compound  symmetry  theory  E$_{form}$ [eV atom⁻¹]
Y$_3$Pt$_4$Ge$_4$  Immm, #71  r2SCAN  -1.06